We ran LDA on wurtzite Al0.67Sc0.33N with As on 8.33% of the anion sites (stress-free, one quasi-random Al32Sc16N44As4 cell, single domain) (remark: not checked against measurements) and found that its elastic tensor component C11 is 281 GPa, its elastic tensor component C12 is 145 GPa, its elastic tensor component C13 is 117 GPa, its elastic tensor component C33 is 236 GPa and its elastic tensor component C44 is 82 GPa.

We ran r2SCAN on HSE06 geometries on N on O's site next to Y on Zr's site in monoclinic ZrO2 [P21/c] (charge +3, spin 1/2, on the O site with 3 Zr at a mean 2.09 Å, about C1 symmetry, nucleus: O with 4 Zr at 2.13 to 2.27 Å, 2.56 Å from the atom with the most spin) (remark: in a test radical the isotropic part was over 25% off the all-electron value) and found that its isotropic ¹⁷O HFCC is -10.4 MHz and its ¹⁷O dipolar hyperfine coupling T (A∥ = a_iso + 2T) is -3.52 MHz.

We ran HSE06 on r2SCAN geometries on an O atom (bonded to 2 Ga and 1 Zn; 2.67 Å from the defect) at an O vacancy (charge +2; the missing O was bonded to 2 Ga and 1 Zn; nearest metals Ga at 2.5 Å, Zn at 2.7 Å, Ga at 2.7 Å, Ga at 2.9 Å and Ga at 3.1 Å) in amorphous In-Ga-Zn oxide (In:Ga:Zn = 1:2:1) (remark: such values missed their lab check; a learned potential made the glass) and found that its ¹⁷O quadrupolar coupling constant C_Q is 6.00 MHz.

We ran TASK on C on N's site near the interface of Si3N4 on the polar faces of GaN (6.0 Å into the GaN from interface 2, the N face, (000-1), of GaN against Si3N4) (remark: one site in one model; shallow levels aren't counted) and found that its thermodynamically stable charge state for all Fermi levels in the GaN gap is -1 e.

We ran PBEsol on the Al monomer on monolayer MoSe2 (unreacted with the surface) (remark: the same calculation in r2SCAN+rVV10 missed its lab check) and found that its energy required to remove the adatom from the surface to vacuum as a free atom is 1.55 eV.

When P42/nmc tetragonal Hf0.25Zr0.75O2, Mg on 6.25% of cation sites, compensating O vacancies on 3.12% of O sites (stress-free, one quasi-random Zr23Hf7Mg2O62 cell) is calculated with r2SCAN (remark: the same calculation in r2SCAN+rVV10 missed its lab check; the tetragonal cell has distorted in this method), the energy referenced to the polar Pca21 structure is -1.3 meV per formula unit.

When OH⁻-mediated Si–O bond scission in the SiO2 model cluster Si(OH)3-OSi(OSiH3)3 in water (3 further explicit waters, etchant at 1 mol/L, associative path) is calculated with ωB97M-V/C-PCM//B3LYP-D4 (remark: this method missed its lab check), the ΔG of the reactant complex vs. separated reactants (25 °C) is -15.7 kJ mol⁻¹, the ΔG_TS1 referenced to the separate reactants (Si–O bond making and H transfer, T = 25 °C) is 24.4 kJ mol⁻¹, the Gibbs energy of the addition intermediate at 25 °C measured from the isolated reactants is -3.1 kJ mol⁻¹, the relative free energy of TS2 at 25 °C (Si-O cleavage, separated reactants taken as zero) is 15.4 kJ mol⁻¹ and the Gibbs energy ΔG of the post-reactive complex relative to the reactants at infinite separation (25 °C) is -19.9 kJ mol⁻¹.

When the reaction Si-O + HCl → Si-Cl + H-O of one molecule with one Si-O bond in low-density SiO2 glass (at one 1.62 Å bond picked for a low transition state, with the attacked Si bonded to 4 O, and the leaving O to 2 Si at an angle of 123° to the bond) is calculated with rev-vdW-DF2 on r2SCAN+rVV10 geometries (remark: the same calculation in r2SCAN+rVV10 missed its lab check on reaction energies; the glass is a bond-switching model; the attacked bond doesn't fully break), the ΔE_rxn (vs. free molecule + empty glass, negative = favourable) is 0.42 eV.

We ran r2SCAN+rVV10 on perovskite BaZrO3 with 1 La for Ba and 1 Li for Ba in 8 formula units (lowest arrangement found, stress-free, space group Pm) (remark: not checked against measurements) and found that its mean bond distance around Zr is 2.100 Å, its shortest Zr–ligand distance is 2.062 Å, its effective coordination number (ECN) of zirconium is 6, its greatest distance of any Zr atom from its ideal site is 0.06 Å and its greatest distance of any O atom from its ideal site is 0.39 Å.

When a surface O atom (bonded to 3 Zn; 2.7 Å below the adsorbate-free surface's top heavy atom) beside intact adsorbed EtSH on fluorinated ZnO(10-10) surface of wurtzite, 11.9 F per nm² (coverage 0.75 per nm²) is calculated with HSE06 ΔSCF on r2SCAN+rVV10 geometries (remark: its lab check passed, but had no case like this; the surface is metastable, as it has a lower form; a bond of the surface opens), the binding energy E_b of the oxygen 1s level with respect to the vacuum level of the surface without adsorbates (calibrated to one measured line) is 536.58 eV and the ΔBE(O 1s) vs. the substrate peak is -0.66 eV.

We ran PW6B95-D3(BJ)//ωB97X-D3(BJ) on the gas-phase oxidative addition Rh(EtCp) + CH3CH2I → Rh(C2H5)(EtCp)I (remark: the same calculation in ωB97M-V missed its lab check on activation energies; backside and radical paths weren't searched) and found that its H(TS) − H(separated reactants) at 298 K on the triplet (S = 1) surface is -61.6 kJ mol⁻¹.

When a nitrogen-on-oxygen substitution (N_O) in tetragonal ZrSiO4 [I41/amd] (net spin 1 μB at charge +2 and 0 μB at charge +1, in a metastable form at charge +2) is calculated with r2SCAN (remark: one charge is never the lowest (negative U); the same atoms are lower as another defect; the spin is unsure), the offset ΔQ of the potential energy curve minima for charge states +2 and +1 is 1.91 amu^½ Å and the maximum displacement of any atom between the q = +2 and q = +1 geometries is 0.19 Å.

When a missing phosphorus atom in the phosphorus-terminated core of the 30° Shockley partial in cubic InP [F-43m] (Burgers vector 1/6⟨112⟩, line along ⟨110⟩, glide plane (111), core structure: glide set, with its core atoms paired along the line, one defect per 16.7 Å of line) is calculated with HSE06 on r2SCAN geometries (remark: the same calculation in r2SCAN missed its lab check in Si; includes the potential of a charged line, which depends on the cell), the binding energy to the dislocation (positive = attractive) for a mid-gap Fermi level, charge state -1 at the core and +1 in the bulk is 0.94 eV, the defect–dislocation binding energy for q = +1, positive for attraction is 0.79 eV and the defect–dislocation binding energy for q = -1, positive for attraction is 1.72 eV.

When the dissociation step *NH2NH → *NH2 + *NH on the (111) facet of Ni is calculated with RPBE//rev-vdW-DF2, the transition-state energy relative to the adsorbed reactant is 0.66 eV.

When an In atom (bonded to 4 O at 2.03 to 2.10 Å) in non-crystalline In-Zn oxide of metal composition In:Zn = 2:1 (defect-free, quenched sample 6) is calculated with r2SCAN (remark: such values missed their lab check, which had only other elements; a learned potential made the glass), the ¹¹⁵In C_Q is 156 MHz and the η (EFG) is 0.84.

When an F atom (bonded to Si, and to Hf of the surface) of intact adsorbed SiF2 on hydroxylated m-HfO2(-111) with terminal and bridging OH coverages of 2.3 and 2.3 nm⁻² (coverage 0.76 per nm²) is calculated with PBEsol ΔSCF on r2SCAN+rVV10 geometries (remark: not checked against measurements), the ΔBE(F 1s) vs. F bonded to Si in SiF2(g) is -2.02 eV.

When the surface reaction H2O2* → OOH* + H* over Rh(111) at a Me-amd coverage of 2.5 per nm² (1.57 nm² cell, Me-amd: N,N'-dimethylacetamidinate) is calculated with optB88-vdW//rev-vdW-DF2 (remark: the same calculation in rev-vdW-DF2 missed its lab check on clean surfaces' barriers; a reactant or product has no intact minimum; the clean surface's value is doubtful; the clean surface's cell may differ in width), the TS energy shift, covered minus clean surface, gas-referenced is -0.23 eV.

When a Ga atom (bonded to 4 O at 1.79 to 1.89 Å) in amorphous In-Ga-Zn-O (In:Ga:Zn = 1:4:1) (defect-free, quenched sample 6) is calculated with r2SCAN (remark: such values missed their lab check; a learned potential made the glass), the ⁷¹Ga quadrupole coupling constant (C_Q) is -20.3 MHz and the η (EFG) is 0.16.

When the reaction Si-H + H2 → Si-H + H2 of one molecule with one Si-H bond in a-SiCN:H with 21 at.% H (modeled as Si46N32C26H28) (at one 1.49 Å bond picked as typical, with the attacked Si bonded to 1 H, 1 N and 2 C, and the leaving H to 1 Si) is calculated with r2SCAN+rVV10 (remark: this method missed its lab check on reaction energies; the glass is a bond-switching model; this glass's gap and easiest reactions may be those of defects; an exchange, so it measures only a rearrangement of the glass), the E_products − E_reactants (free molecule and empty glass as reactants, byproduct removed to the gas phase) is 0.00 eV.

We ran r2SCAN molecular dynamics on one impact of a neutral 50 eV Ar atom on clean W(110) (incident along the normal, on a line that passes 1.57 Å from W at the top and 1.69 Å from W at the top, slab at 0 K, depths below the host's highest atom, negative above it) (remark: one trajectory, not a mean) and found that its distance from the projectile to the nearest atom at 108.4 fs is 4.63 Å.

When inward diffusion of C on N-terminated ε-TaN (10-11) (1.2 C atoms/nm², from its most stable site on the surface to that up to 2.15 Å deep) is calculated with rev-vdW-DF2 (remark: not checked against measurements; rough, as the saddle is mainly a motion of other atoms), the zero-point energy (ZPE) contribution to the activation barrier is 0 eV and the pre-exponential factor at 300 °C is 6.1e+12 s⁻¹.

When ZB Al0.75Sc0.25N:Hf,C (2.08% of cations replaced by Hf, 2.08% of anions by C) (stress-free, one quasi-random Al35Sc12HfCN47 cell) is calculated with r2SCAN (remark: the same calculation in HSE06 missed its lab check), the calculated band gap (counting any defect levels) is 2.6 eV.

When the magnesium–scandium complex (Mg_Si–Sc_Si) in 4H-SiC [P63mc] (4H polytype, charge 0, spin 3/2, on the hexagonal site of Si and the quasi-cubic site of Si, about Cs symmetry, nucleus: C with 3 Si at 1.88 to 1.89 Å and 1 Mg at 2.12 Å, 3.55 Å from the atom with the most spin) is calculated with DD-PBE0 on HSE06 geometries (remark: the ground state is unsure), the isotropic HFCC for ¹³C is 12.0 MHz, the dipolar ¹³C hyperfine coupling constant T (A∥ = a_iso + 2T) is 13.9 MHz and the net unpaired spin inside the atomic Voronoi polyhedron is 0.451 electrons.

We ran r2SCAN+rVV10 on layered hexagonal GaN alloyed with Gd (33.3% of the cation sublattice), flat layers imposed (clamped to the wurtzite phase's (0001) plane at +1% biaxial strain, one quasi-random Ga32Gd16N48 cell) and found that its mean net Bader charge of Ga is 1.61 e, its mean net Bader charge of Gd is 1.88 e and its mean net Bader charge of N is -1.70 e.